Li₂PbIn (space group Fm3̄m, no. 225); r2SCAN+rVV10; calculated band gap 0.0 eV
AlN (space group F-43m); HSE06; calculated band gap 4.6 eV; vs expt.: band gap = 5.34 eV (zincblende)
IrPb (space group R3̄m, no. 166); r2SCAN; calculated band gap 0.0 eV
NaInSe2 (space group R-3m); HSE06; calculated band gap 1.9 eV